Calculated properties

## amorphous indium gallium zinc oxide (In:Ga:Zn = 3:1:1 in atomic ratio) with interstitial hydrogen, N = 168 atoms, sample 7
HSE06 (relaxed in HSE06) + transition-state theory with r2SCAN prefactors results
remark: a learned potential made the glass; the activation energy is too high, to judge by measurements
log₁₀(D / cm² s⁻¹) in charge state +1 at 100 °C: -17.8
log₁₀(D / cm² s⁻¹) in charge state +1 at 200 °C: -14.3
log₁₀(D / cm² s⁻¹) in charge state +1 at 300 °C: -12.0
log₁₀(D / cm² s⁻¹) in charge state +1 at 400 °C: -10.4

## amorphous InGaZnO₄ (a-InGaZnO₄), In atom (with a share of the trapped electrons; neighbours O at 2.20, 2.25, 2.26 and 2.35 Å; nearest metal Zn at 2.76 Å; 1.75 Å from the defect) at an O vacancy (charge 0; the missing O was bonded to 1 In, 1 Ga and 1 Zn; nearest metals In at 1.8 Å, Zn at 1.9 Å, Ga at 2.3 Å, In at 2.9 Å and In at 3.5 Å)
HSE06 ΔSCF on r2SCAN geometries results
remark: not checked against measurements; a learned potential made the glass
In 3d core-level shift (CLS) from the mean In binding energy in the pristine film: -0.19 eV

## single Mo adatom on Ru(0001) with 0.25 ML Sb substituted into the top layer
transition-state theory on PBEsol results
remark: not checked against measurements; the added element's arrangement is assumed
per-path rate constant for hopping in the lowest-barrier direction at 25 °C: 3.8e-09 s⁻¹
per-path rate constant for hopping in the lowest-barrier direction at 100 °C: 6e-05 s⁻¹
per-path rate constant for hopping in the lowest-barrier direction at 250 °C: 3.7 s⁻¹
per-path rate constant for hopping in the lowest-barrier direction at 400 °C: 1700 s⁻¹

## CH₂C* → CHC* + H* on Si-terminated HfSi(210) (b < c < a)
harmonic transition-state theory on RPBE//rev-vdW-DF2 results
log10 of the forward rate constant in s⁻¹ at 200 °C: 1.6
log10 of the forward rate constant in s⁻¹ at 300 °C: 3.5
log10 of the forward rate constant in s⁻¹ at 400 °C: 4.9
base-10 logarithm of the per-site reverse rate constant in s⁻¹ at 300 °C and unit coverages: 9.1

## gas-phase dissociation Sn(OH)(OiPr)⁻ → Sn(OiPr) + OH⁻
ωB97M-V//ωB97X-D3(BJ) results
remark: not checked against measurements
fragmentation energy at 0 K: 3.00 eV

## As DB with one Al, one Ga and one In back bond near the Al$_{2}$O$_{3}$/As-terminated In$_{0.5}$Ga$_{0.5}$As(001) interface, 1.1 Å into the In0.5Ga0.5As from interface 1, the upper As-terminated (001) face of In0.5Ga0.5As against Al2O3, total charge +1, reaction: As-H + H in a bond of the channel → bare As + H2
HSE06 results
remark: one path at one site in one model; the bonds that change differ from those named; not checked against measurements
initial state energy (EIS) with respect to the isolated neutral DB, gaseous H₂ and a hole at the In₀.₅Ga₀.₅As valence band edge: -0.53 eV
saddle-point energy referenced to the lone neutral dangling bond, a free H₂ molecule and a hole at the In₀.₅Ga₀.₅As VBM: 0.83 eV
final-state energy relative to the isolated neutral dangling bond, gas-phase H₂ and a hole at the In₀.₅Ga₀.₅As VBM: -0.25 eV

## gas-phase reaction Ru(cymene) + Si(NH2)4 → RuH(NHSi(NH2)3)(cymene), second reactant: a molecular model of an amino group; surface modeled: silicon nitride; cymene: p-cymene
transition-state theory with Eckart tunneling on ωB97M-V//ωB97X-D3(BJ) (ωB97X-V for some structures) results
remark: not checked against measurements; another of the model's groups binds in the highest saddle, which may lie too low; needs a change of spin, so may be far slower; overstated, as the saddle lies below the reactants
log10 of the per-collision reaction probability for the singlet pathway at 100 °C in the high-pressure limit: 0.0
log10 of the per-collision reaction probability for the singlet pathway at 200 °C in the high-pressure limit: 0.0
log10 of the per-collision reaction probability for the singlet pathway at 300 °C in the high-pressure limit: -0.4
log10 of the per-collision reaction probability for the singlet pathway at 400 °C in the high-pressure limit: -1.3

## 6-atom bismuth nucleus on the clean α-Al₂O₃(0001) surface, minimum-energy configuration found, non-reacted with the surface
r2SCAN+rVV10 results
remark: this method missed its lab check
energy released per atom when isolated adatoms aggregate into the cluster (positive if exothermic): 1.36 eV
dissociation energy for loss of one atom as an isolated adatom: 1.65 eV
cluster binding energy per atom with respect to atoms in vacuum (> 0 if bound): 2.26 eV
energy to split into supported clusters of 4 and 2 atoms: 0.80 eV
energy to split into supported clusters of 3 and 3 atoms: 0.90 eV

## dissociation of BHOC(CF₃)(CHC(CF₃)(O))* into hfac* and BH* on the Ir(211) surface, hfac: hexafluoroacetylacetonate
harmonic transition-state theory on r2SCAN+rVV10//rev-vdW-DF2 results
remark: the same calculation in rev-vdW-DF2 missed its lab check on barriers
log10 of the forward rate constant in s⁻¹ at 200 °C: 3.4
log10 of the forward rate constant in s⁻¹ at 300 °C: 5.1
log10 of the forward rate constant in s⁻¹ at 400 °C: 6.3
base-10 logarithm of the per-site reverse rate constant in s⁻¹ at 300 °C and unit coverages: 0.6

## am-SiO₂ with a surface concentration of 4.1 Si-CH₃ moieties per nm², O atom (in C3H6O2; bonded to H and C; donating an H bond to O) of reacted EtCOOH (turned into C4H9O2 (with CH3 from the slab, on Si)), adsorbed at a surface density of 0.69 × 10¹⁴ per cm²
PBEsol ΔSCF on r2SCAN+rVV10 geometries results
remark: not checked against measurements; one small patch, and a learned potential made the glass; other products may be lower
core-level O 1s binding-energy shift (relative to O bonded to H and C in gaseous EtCOOH): -2.12 eV

## monoclinic HfO₂ (P2₁/c, monoclinic), molybdenum interstitial (Moᵢ), spin-polarized, total moment 0 μB at charge state 0 and 1 μB at charge state -1, not the lowest-energy structure but a metastable one at charge state 0
HISS results
remark: a lower electronic state was found; the carrier changes its orbital on the way; from an extrapolated curve; such barriers missed their lab check, and real ones can be far lower
classical activation energy for electron capture at charge 0, from the CC diagram: 0.05 eV

## 4H-SiC (P6₃mc, hexagonal), oxygen substituting for carbon adjacent to oxygen substituting for carbon (OC–OC), most stable geometry for each charge state
HSE06 results
remark: a charge isn't stable at this strain; not checked against measurements
ε(0/-1) − E_VBM at +2% biaxial (001) strain: 3.066 eV
CTL (0/-1) from the valence band edge at -1% strain, [100] uniaxial loading, most favourable orientation: 3.109 eV
CTL (0/-1) from the valence band edge at +1% strain, [100] uniaxial loading, most favourable orientation: 3.184 eV

## unsupported (010) nanosheet comprising 6 cationic layers of m-Hf₀.₅Zr₀.₅O₂ (P21/c), alternating Hf/Zr layers, coverage of 4 H₂O per 27 Å² surface cell on each side
one-shot HSE06 on r2SCAN+rVV10 orbitals and geometries results
remark: not checked against measurements; some molecules are loosely bound and turn easily; sensitive to the arrangement of H; the k-mesh can miss a band edge
electron affinity (EA) from the bulk conduction band minimum, higher-vacuum-level face: 2.10 eV
bulk-based EA of the surface with the lower E_vac: 0.92 eV

## an isolated pair of neutral C and Hg atoms, lowest electronic state found, relative to the separate atoms
scalar-relativistic MP2 results
remark: not checked against measurements
interaction energy at a separation of 0.5 Å: 773.9 eV
interaction energy at a separation of 0.6 Å: 436.0 eV
interaction energy at a separation of 0.7 Å: 249.9 eV
interaction energy at a separation of 0.8 Å: 146.9 eV
interaction energy at a separation of 0.9 Å: 88.71 eV
interaction energy at a separation of 1 Å: 54.62 eV

## cleavage of the Ga–O bond by HCl in water for the GaF₂(H₂O)-OGa(OH)₂(H₂O) cluster model of Ga₂O₃, 1 M pre-complexed etchant, +3 explicit H2O, new metal-ligand bond forms first
LC-ωPBE-D3(BJ)/SMD//B3LYP-D4 results
remark: this method missed its lab check; the change with temperature is unreliable; the metal has fewer neighbors than in many solids, so may react far more easily than its film; the metal may hold too few waters; ωB97M-V's barriers on metals are below measured ones; forms with a further bridge, which can be much lower, were left out
log10(k_Eyring/s⁻¹) per bond at 80 °C with 1 mol/L pre-associated etchant: 6.6

## Si(100)-(2×1), with one F on each dimer atom, N atom (bonded to H and 2 C, and to Si of the surface) of intact adsorbed HNMe2, coverage 0.85 per nm²
HSE06 ΔSCF on r2SCAN+rVV10 geometries results
remark: not checked against measurements
core-level N 1s binding-energy shift (relative to N bonded to H and 2 C in gaseous HNMe2): 1.63 eV

## amorphous Si3N4 with 4.3 NH2 and 4.3 NH per nm², reaction NH2* + PhCOOH → C7H5O2* + NH3 (PhCOOH = benzoic acid), 1.16 nm² cell
r2SCAN+rVV10 results
remark: this method missed its lab check on barriers; its edge-sharing tetrahedra may be unusually reactive; one patch of a glass that a learned potential made; the slab has a lower form
energy barrier with respect to the adsorbed state: 0.90 eV
ETS relative to the separated reactants: -0.27 eV

## aqueous cleavage of the Si-H bond of Si(OSiH3)3-H (a cluster model of silicon's native oxide) by HO2⁻ (keeping its O-O bond), associative attack at 1 molar etchant, with 3 more water molecules included explicitly
LC-ωPBE-D3(BJ)/SMD//B3LYP-D4 results
remark: this method missed its lab check
Gibbs free energy of association of the separated reactants into the reactant complex at 25 °C: 27.2 kJ mol⁻¹
free energy of the Si–O bond-forming transition state TS1 relative to the isolated reactants at 25 °C: 41.1 kJ mol⁻¹
relative Gibbs energy of the intermediate adduct (25 °C, separated reactants taken as zero): 4.3 kJ mol⁻¹
relative Gibbs energy of TS2 (Si-H cleavage and H transfer, 25 °C, separated reactants = 0): 51.4 kJ mol⁻¹
ΔGPC relative to isolated reactants (T = 25 °C): -60.2 kJ mol⁻¹

## the gas-phase dissociation RuEt(CO) → RuEt + CO
B2GP-PLYP-D3(BJ)//ωB97X-D3(BJ) results
remark: not checked against measurements; a species has a lower, rearranged form
bond cleavage energy at 0 K: 2.59 eV

## amorphous InGaZnO_x (In/Ga/Zn molar ratio 2/2/1), Zn atom (bonded to 4 O at 1.93 to 2.00 Å), melt-quench model no. 3, without defects
HSE06 on r2SCAN geometries results
remark: such values missed their lab check; a learned potential made the glass
C_Q(⁶⁷Zn): 15.5 MHz

## gallium-doped tetragonal Hf₀.₇₅Zr₀.₂₅O₂ (space group P42/nmc) with Ga on 6.25% of its cation sites and compensating vacancies on 1.56% of its O sites, 0 GPa, Hf₂₃Zr₇Ga₂O₆₃ quasirandom supercell, single configuration
r2SCAN+rVV10 results
remark: the tetragonal cell is distorted, and is tetragonal only on average
volumetric mass density: 9.240 g cm⁻³

## the aqueous oxidation of the Ge-Ge bond of GeH(GeH3)(SiH3)-GeH3 (a cluster model of SiGe) by peracetic acid, 3 further explicit waters, etchant at 1 mol/L, one-step oxidation
ωB97M-V/C-PCM//B3LYP-D4 results
remark: this method missed its lab check
Gibbs free energy of association of the separated reactants into the reactant complex at 25 °C: 39.3 kJ mol⁻¹
ΔGPC relative to isolated reactants (T = 25 °C): -305.1 kJ mol⁻¹

## single gas-phase pair of neutral Sc and Ir atoms, lowest electronic state found, relative to the separated-atom limit
scalar-relativistic Hartree-Fock results
remark: not checked against measurements; lacks spin-orbit coupling, which matters here
interaction energy at a separation of 1 Å: 139.5 eV
interaction energy at a separation of 1.1 Å: 85.51 eV
interaction energy at a separation of 1.2 Å: 52.31 eV
interaction energy at a separation of 1.3 Å: 31.56 eV
interaction energy at a separation of 1.4 Å: 18.58 eV
interaction energy at a separation of 1.5 Å: 10.71 eV

## amorphous InGaZnO_x (In/Ga/Zn molar ratio 3/2/1), O atom (bonded to 1 In, 1 Ga and 1 Zn; 2.40 Å from the defect) at interstitial H (charge +1; as a hydroxyl; nearest metals Ga at 2.4 Å, Zn at 2.5 Å, Ga at 3.1 Å, In at 3.2 Å and Zn at 3.7 Å)
LAK on r2SCAN geometries results
remark: such values missed their lab check; a learned potential made the glass
¹⁷O QCC (C_Q): 2.88 MHz